First-principles data

| formula | system | functional | remark | result |
|---|---|---|---|---|
| amorphous mixed oxide of indium, gallium and zinc in the atomic proportions 1:3:2 | Ga atom (bonded to 5 O; 3.85 Å from the defect) at interstitial H (charge -1; as H on metal; nearest metals Zn at 1.8 Å, In at 2.0 Å, Zn at 2.6 Å, Ga at 2.8 Å and Ga at 2.9 Å) | r2SCAN | such values missed their lab check; a learned potential made the glass; usually not the lowest form at this charge | ⁷¹Ga C_Q 4.6 MHz; electric field gradient asymmetry parameter 0.86 |
| α-cristobalite SiO2(101) surface with 4.9 single silanol groups/nm² | reaction Mg-O-H* + InMe3 → Mg-O-InMe2* + CH4 (next cycle's ligand exchange; following O-H* + MgCp2 → O-Mg(C5H5)* + CpH and then O-Mg(C5H5)* + H2O → O-Mg(OH)* + CpH; the grafted Mg is bonded to two O and one OH of the surface), computational cell spanning 1.63 nm^2 | r²SCAN+rVV10 | the reference surface relaxed to a lower form; the starting fragment isn't quite the equation's | highest occupied level of the slab relative to the vacuum level before the reaction -7.02 eV; energy of the slab's lowest unoccupied state relative to the vacuum level before reaction -1.30 eV; change in outward dipole moment per cell from the initial surface to the transition state 0.03 e Å |